First-principles data

formula & symmetry & case & theory & lattice parameter a [Å] & length of lattice vector c [Å] & crystal density [g/cm³] & avg. NN distance r$_{NN}$ [Å] & shortest Mo–neighbor distance in the first coordination shell [Å] & distance from Mo to its farthest first-shell neighbor [Å] \\
\hline
Mo4 Ti3 & I4/mmm, #139 & under 10 GPa & DFT-r2SCAN & 3.096 & 22.18 & 8.238 & 2.667 & 2.647 & 3.238 \\